Computed values

ScHo$_3$O$_6$ (No. 206) by HSE06 (remark: 4f levels left out) → calculated least direct gap 5.38 eV
CrGaNiO$_4$ (No. 91) by r2SCAN → volume 10.1 Å³/atom
InTi$_2$N MAX phase by r2SCAN+rVV10, Reuss's bound at 300 K → Reuss bulk modulus at 300 K by r2SCAN 146.8 GPa
Bi$_4$PbTe$_7$(10$\bar{1}$1) slab (No. 164) by r2SCAN+rVV10 (remark: perhaps lowered by a distortion) → surface energy 0.47 J/m2